DFT results

We ran r2SCAN + defect scattering theory on antisite Co on the Si sublattice ($\mathrm{Co_{Si}}$) in cubic cobalt silicide (CoSi) (space group P2$_{1}$3, No. 198) (remark: not checked against measurements; only the initial slope, as a whole at.% may add far less; the functionals differ widely; may not be converged with the cell's size) and found that its residual resistivity per atomic percent in the dilute limit is 665 μΩ cm per at.%.
When F on O's site next to interstitial H in HfO2 (space group Pca21) (charge 0, at a 3-fold site of O, C1 symmetry, local vibrational mode: the highest of 3) is calculated with HSE06 at r2SCAN's lattice, the harmonic vibrational wavenumber is 1578 cm^-1.
We ran ωB97X-D3(BJ) on gaseous PO2Br (name: bromodioxophosphorus) and found that its zero-point energy is 0.261 eV.
When the reaction Al-O + H2O → Al-OH + H-O of one molecule with one Al-O bond in a-HfAl$_{2}$O$_{5}$ (single typical site, bond length 1.77 Å, target Al coordination: 4 O, leaving O coordination: 2 Al and 1 Hf, angles to the bond at O: 113°, 142°) is calculated with r2SCAN+rVV10 (remark: a learned potential made the glass; other bonds change too), the ZPE(pre-reaction complex) − ZPE(free molecule) − ZPE(empty glass) is 0.13 eV.
When the gas-phase ion-pair formation e⁻ + GaMe2(NC4H8) → GaMe(NC4H8)⁺ + CH3⁻ + e⁻ (ligand: pyrrolidino) is calculated with ωB97M-V//ωB97X-D3(BJ) (remark: not checked against measurements), the minimum energy thermochemically required for the reaction at 0 K is 9.19 eV.
When a full inhibitor layer of trichloro(propyl)silane (bound by Si(nPr)Cl3 → SiC3H7Cl2* + Cl*) on pristine (100) surface of TiN (1.78 nm² supercell, coverage of 1.7 molecules/nm²) is calculated with r2SCAN+rVV10 (remark: its electronic state is in doubt), the maximum pinhole diameter after loss of the most weakly bound molecule is 5.7 Å, the vdW surface coverage fraction is 0.79, the largest opening diameter is 3.3 Å and the mean height of the topmost atoms of the molecules above the surface is 5.8 Å.
When an O atom (bonded to C, and to Al of the surface) of intact adsorbed benzaldehyde on amorphous Al$_{2}$O$_{3}$ with a surface OH density of 7.2 nm⁻² (surface concentration Γ = 0.90 nm⁻²) is calculated with r2SCAN ΔSCF on r2SCAN+rVV10 geometries (remark: its lab check passed, but had no case like this; one small patch, and a learned potential made the glass; the surface is metastable, as it has a lower form; less sure, as electrons probably drifted into a level that the hole pulls down), the O 1s XPS binding energy referred to the vacuum level of the surface before adsorption and calibrated to a single measured peak is 537.98 eV, the O 1s CLS relative to the substrate component is 1.95 eV and the O 1s core-level shift from the substrate line (final-state part only) is -0.10 eV.
We ran a collision-limit estimate on r2SCAN-D4//PBE0-D3(BJ) on the gas-phase reaction [Pb(NEt2)2]2 → 2 Pb(NEt2)2 (remark: not checked against measurements) and found that its log10 of the upper-bound first-order rate constant (s⁻¹) in the high-pressure limit at 200 °C is 6.4, its log10 of the upper-bound first-order rate constant (s⁻¹) in the high-pressure limit at 300 °C is 8.9 and its log10 of the upper-bound first-order rate constant (s⁻¹) in the high-pressure limit at 400 °C is 10.7.
When F on O's site in amorphous In-Zn oxide (In:Zn = 2:1) (Fermi level at the conduction band minimum, against ½F2 and ½O2) is calculated with DD-PBE0 (remark: a learned potential made the glass; not checked against measurements; some sites trap no further electrons), the root-mean-square deviation of the formation energy from its site average, charge +1 is 0.29 eV.
When a Zn atom (bonded to 3 O and 1 H; to 4 O without the defect; 1.81 Å from the defect) at an O vacancy holding one H (charge -1; as H on metal; the missing O was bonded to 1 In, 1 Ga and 2 Zn; nearest metals In at 1.9 Å, Ga at 1.9 Å, Zn at 2.4 Å, Zn at 2.4 Å and Zn at 3.4 Å) in amorphous mixed oxide of indium, gallium and zinc in the atomic proportions 2:1:3 is calculated with HSE06 on r2SCAN geometries (remark: such values missed their lab check; a learned potential made the glass; it may ionize in a larger cell; metals trap two of the electrons, and in HSE06 such forms are almost never as stable as charge +1), the electric quadrupole interaction constant C_Q(⁶⁷Zn) is 37.5 MHz.
We ran r2SCAN with semicore states on an O atom (bonded to 4 In at 2.10 to 2.30 Å) in amorphous mixed oxide of indium, gallium and zinc in the atomic proportions 2:1:1 (quenched structure 7, no defects) (remark: such values missed their lab check; a learned potential made the glass) and found that its ¹⁷O quadrupolar coupling constant C_Q is -2.35 MHz.
We ran transition-state theory on ωB97M-V//r2SCAN+rVV10 on the reaction O-[C4H12NSi]* + Ta(NMe2)5 → O-Ta(NMe2)4* + [C4H12NSi]NMe2 (Ta(NMe2)5 = pentakis(dimethylamido)tantalum) at a full inhibitor layer of bis(dimethylamino)dimethylsilane (bound by SiMe2(NMe2)2 + H* → SiC4H12N* + C2H7N; 2.1 per nm²), less one molecule per cell, on OH-terminated amorphous SiO$_{2}$ (4.1 OH nm⁻²) (10 Pa gas pressure, 1.45 nm² cell) (remark: not checked against measurements; from a constrained structure, not a true saddle; one patch of a glass that a learned potential made; the reference layer relaxed to a lower form; the slab has a lower form; with estimated vibrations) and found that its log10(k/s⁻¹) from the adsorbed state at 250 °C is -1.2.
When adsorbed HfCl$_{4}$ on a bare β-Si$_{3}$N$_{4}$ (10-10) surface (not dissociated, surface concentration 0.76E14 cm-2) is calculated with ωB97M-V//r2SCAN+rVV10 (remark: not checked against measurements; partly dissociated, with a bond stretched by over 18%; at best metastable, as a reacted form is lower in r2SCAN+rVV10), the adsorbate binding energy E$_{b}$ (more negative = stronger binding) is -2.08 eV.
When an In atom (bonded to 5 O at 2.09 to 2.31 Å) in amorphous mixed oxide of indium, gallium and zinc in the atomic proportions 5:1:6 (quenched structure 2, no defects) is calculated with r2SCAN with semicore states (remark: such values missed their lab check, which had only other elements; a learned potential made the glass), the ¹¹⁵In quadrupolar coupling constant C_Q is 379 MHz.
We ran B2GP-PLYP-D3(BJ)//ωB97X-D3(BJ) on the gas-phase dissociative ionization e⁻ + allyl → CH2CHCH + H⁺ + 2 e⁻ (parent molecule: allyl radical) (remark: not checked against measurements) and found that its minimum energy thermochemically required for the reaction at 0 K is 18.18 eV.
We ran r2SCAN+rVV10 on rev-vdW-DF2 geometries on an ordered monolayer of the sulfonic acid C6H6O3S (R-SO3H → RSO3* + H*, R = phenyl, H* on a surface anion) on clean (001) surface of monoclinic WO$_{3}$ (1.84 molecules/nm², 1 per cell) (remark: not checked against measurements; protons moved, so the layer isn't quite the equation's product) and found that its SAM formation energy per molecule vs the unfunctionalized surface and gas-phase precursor (negative if exothermic) is -1.56 eV.
When the reactant complex of the gas-phase reaction MoH2Cp2 + Si(OH)(OSiH3)3 → MoH(OSi(OSiH3)3)Cp2 + H2 (singlet; second reactant: a molecular model of a lone silanol; surface modeled: silica) is calculated with ωB97X-D3(BJ), the distance between the Mo and H atoms whose bond is broken in the reaction is 1.67 Å, the MBO of the Mo–H bond that breaks in the reaction is 0.81, the distance between the H and O atoms whose bond is broken in the reaction is 0.98 Å, the MBO of the H–O bond that breaks in the reaction is 0.86, the Mo–O distance (bond formed in the reaction) is 3.61 Å and the Mayer bond order (MBO) of the Mo–O bond created during the reaction is 0.00.
We ran rev-vdW-DF2 on the reaction Pt(acac)* → Pt* + acac* on Si-terminated PtSi(011) (axes b < a < c) (acac: acetylacetonate) and found that its r(Pt···C) of the scissile bond in the transition structure is 2.99 Å, its imaginary frequency of the transition state (magnitude, rigid slab) is 32 cm^-1, its q$_{Bader}$(ads) at the TS is -1.87 e and its ΔE$_{ZPE}$‡ for the forward reaction is -0.01 eV.
We ran rev-vdW-DF2 on a vacancy of Se beside a vacancy of Se in the same plane in free-standing monolayer 2H-MoSe2 (remark: not checked against measurements) and found that its charge-neutral formation energy relative to the elemental solid of Se is 5.24 eV, its neutral-state formation energy at the Mo-rich chemical potential limit is 3.39 eV and its neutral-state formation energy at the Se-rich chemical potential limit is 5.24 eV.
When the Cu_2 cluster on a 1T-HfS$_{2}$ monolayer (unreacted with the surface) is calculated with PBEsol (remark: the same calculation in r2SCAN+rVV10 missed its lab check), the energy of the heaped or upright form less the flat-lying form is 1.31 eV.
When a single copper adatom on copper (100) with silicon on a quarter of the top-layer lattice sites is calculated with transition-state theory on PBEsol with r2SCAN+rVV10's prefactor (remark: not checked against measurements; the added element's arrangement is assumed; the prefactor is assumed, and may be tenfold off), the exchange rate per path with a surface atom at 25 °C is 2.2e+07 s⁻¹, the exchange rate per path with a surface atom at 100 °C is 2.5e+08 s⁻¹, the exchange rate per path with a surface atom at 250 °C is 4.2e+09 s⁻¹ and the exchange rate per path with a surface atom at 400 °C is 2e+10 s⁻¹.
We ran ωB97X-D3(BJ) on gaseous GaF3(NHMe2) (name: (dimethylamine)trifluorogallium) and found that its Hirshfeld partial charge on gallium is 0.59 e, its Hirshfeld net atomic charge on each fluorine is -0.33 e and its Hirshfeld charge on the dimethylamine ligand is 0.39 e.
When the reaction W(N(CH3)2)2* → W(N(CH3)2)* + N(CH3)2* on Si-terminated tetragonal WSi2(112) is calculated with harmonic transition-state theory on optB88-vdW//rev-vdW-DF2 (remark: the same calculation in rev-vdW-DF2 missed its lab check on barriers), the base-10 logarithm of the forward reaction rate constant in s⁻¹ at 200 °C is 10.6, the base-10 logarithm of the forward reaction rate constant in s⁻¹ at 300 °C is 11.2, the base-10 logarithm of the forward reaction rate constant in s⁻¹ at 400 °C is 11.7 and the log10(k$_{rev}$/s⁻¹) at 300 °C, per site at unit coverages is 7.6.
We ran r2SCAN + Landauer transport on the Σ3 (55-1)/(117)[1-10] asymmetric tilt grain boundary in rock-salt TaC (remark: this method missed its lab check on pure metals' clean boundaries; a lower structure may exist; may not be converged) and found that its resistance–area product (RA) is 1.74 fΩ m², its electron reflection coefficient R (mean), (55-1) side incidence is 66.0 %, its electron reflection coefficient R (mean), (117) side incidence is 62.5 % and its conductance per area from the Landauer formula is 0.3698 ×10¹⁵ S/m².